- Cs2PtI4Cl2 (space group C2/m): the RPA on the volume (on r2SCAN's orbitals) V_RPA 38.02 A^3/atom
- AlCo4 (space group I4/m, #87): the RPA on the volume (on r2SCAN's orbitals) V_RPA 11.42 A^3/atom
- IrTh3H4O4 (space group P4/mbm, #127): the RPA on the volume (on r2SCAN's orbitals) V_RPA 12.52 A^3/atom
- Ni7Ca2 (space group R-3m, #166): the RPA on the volume (on r2SCAN's orbitals) V_RPA 14.38 A^3/atom